We ran DFT (r2SCAN) on an O atom (neighbours Ga at 1.80 Å (which has 4 O), Ga at 1.82 Å (5 O), Ga at 2.26 Å (5 O); 2.73 Å from the defect) at interstitial H (charge -1; as H on metal; nearest metals Ga at 1.7 Å, Ga at 2.0 Å, Ga at 2.2 Å, Ga at 2.7 Å and Ga at 2.9 Å) in amorphous ternary oxide containing gallium and zinc in a mole ratio of 5 to 1 (remark: such values missed their lab check; a learned potential made the glass; usually not the lowest form at this charge) and found that its quadrupole coupling C_Q of ¹⁷O is 5.68 MHz and its field-gradient asymmetry η is 0.41. When a parallel bilayer of ZrSe2 midway between AbC AbC and AbC BcA stacking (sites labeled bottom to top, uppercase for anions and lowercase for cations) is calculated with optB86b-vdW (remark: not checked against measurements; sensitive to the choice of valence shells), the energy relative to AbC AbC stacking is 34.65 meV per unit cell and the interlayer spacing between the facing atomic planes is 3.156 Å. We ran optB86b-vdW on r²SCAN geometries on Au_Hf in hafnium mononitride (HfN) [Fm-3m] (remark: not checked against measurements) and found that its solution energy (against bulk Au and bulk Hf) is 6.00 eV. When the gas-phase dissociative ionization e⁻ + LaMeCl2 → LaCl2 + CH3⁺ + 2 e⁻ is calculated with r²SCAN-D4//ωB97X-D3(BJ) (remark: not checked against measurements), the thermochemical threshold energy at 0 K is 12.72 eV. When the Al adatom on fcc Al(311) (ideal cut) is calculated with RPBE + transition-state theory with r²SCAN vibrations (remark: the same calculation in r2SCAN missed its lab check; a lower path may exist; no saddle was resolved above the path's highest minimum; the saddle point is unconfirmed), the log10 of the defect's own diffusion coefficient in cm²/s at 300 °C (across [0-11]) is -7.3, the log10 of the surface mass-transport diffusivity δD in cm³/s at 100 °C (across [0-11]) is -21.3, the log10 of the surface mass-transport diffusivity δD in cm³/s at 300 °C (across [0-11]) is -17.2 and the log10 of the surface mass-transport diffusivity δD in cm³/s at 400 °C (across [0-11]) is -16.1. We ran r²SCAN + spin-orbit coupling + Boltzmann transport with a constant mean free path on La2Te5 [Cmcm] (r2SCAN structure, axes a < c < b) (remark: the same calculation in r2SCAN missed its lab check; without dispersion, so weakly bound layers or chains may lie too far apart; the mean Hall coefficient's sign depends on the scattering that is assumed; may not be converged; so anisotropic that a polycrystal's value can lie far from the mean; numerically unsure, as it hardly conducts in one direction) and found that its apparent carrier density from the size of the mean Hall coefficient at 295 K is 0.403 ×10²² cm⁻³. We ran HSE06 on r²SCAN geometries on an In atom (bonded to 5 O at 2.08 to 2.17 Å) in InGaZnO4 (amorphous, low density, 5.53 g/cm³) (defect-free, melt-quenched sample 1) (remark: such values missed their lab check, which had only other elements; a learned potential made the glass) and found that its quadrupole coupling C_Q of ¹¹⁵In is -193 MHz. When monoclinic (P21/c) HfO2 with Ce on 6.25% of the cation sites, with the dopants filling adjacent cation planes in turn, normal to the polar phase's b axis (stress-free, Hf30Ce2O64 cell) is calculated with r²SCAN+rVV10, the effective coordination number of Ce is 6.7, the mean bond length of Ce is 2.252 Å, the effective coordination number of Hf is 6.7, the mean bond length of Hf is 2.129 Å, the effective coordination number of O is 3.4 and the mean bond length of O is 2.136 Å. When H3O⁺-assisted hydrolytic Si–C bond rupture in aqueous medium (Si(OH)3-CH(SiH3)2 cluster for SiC or SiCO) (1 M etchant, +3 explicit H2O, dissociative route) is calculated with ωB97M-V/SMD//B3LYP-D4 (remark: this method missed its lab check; no saddle was found, so a constrained structure stands in for it; probably too high, as the hydronium must stay beside the bond), the electronic energy of the third transition state relative to the separated reactants (Si-O forms) is 80.8 kJ/mol. When the product complex of the gas-phase silylation Co(CH2CHCH2)(CO)3 + Si2H6 → Co(SiH3)(CO)3 + SiH3CH2CHCH2 (singlet) is calculated with PBE0-D3(BJ)//ωB97X-D3(BJ) (remark: not checked against measurements), the enthalpy at 298 K relative to the separated reactants is -61.6 kJ/mol. When the reaction [C4H9O3P]H* + Hf(MeCp)2Me(OMe) → [C4H9O3P]Hf(MeCp)2(OMe)* + CH4 (Hf(MeCp)2Me(OMe) = methoxo(methyl)bis(methylcyclopentadienyl)hafnium) at a full inhibitor layer of butylphosphonic acid (bound by BuPO3H2 + OH* → PC4H10O3* + H2O; 3.3 per nm²), less one molecule per cell, on a-HfO2 with a surface OH coverage of 6.7 per nm² (slab cell with a surface area of 1.19 nm²) is calculated with r²SCAN+rVV10 (remark: an unconfirmed saddle; one patch of a glass that a learned potential made), the reacting H-C distance at the transition state is 1.36 Å, the reacting Hf-O distance at the transition state is 3.55 Å, the reacting O-H distance at the transition state is 1.26 Å and the reacting Hf-C distance at the transition state is 2.40 Å. When the reaction NH2* + H2S → SH* + NH3 (surface group's replacement) on AlN(10-10), with one NH2 on each top Al and one H on each top N (0.93 nm² cell) is calculated with transition-state theory on HSE06-D3(BJ)//r²SCAN+rVV10 (remark: not checked against measurements), the log10 of the rate constant of crossing the barrier in s⁻¹ (from an intermediate, 300 °C) is 2.3 and the log10 of the rate constant of crossing the barrier in s⁻¹ (from an intermediate, 400 °C) is 3.8.